Simulation summary

1. NiP<sub>3</sub>/GaN(10-10): r2SCAN with HSE06 band edges (remark: this method failed its lab check) E<sub>c</sub> − E<sub>F</sub> at the interface 0.64 eV, E<sub>F</sub> − E<sub>v</sub> at the interface 2.51 eV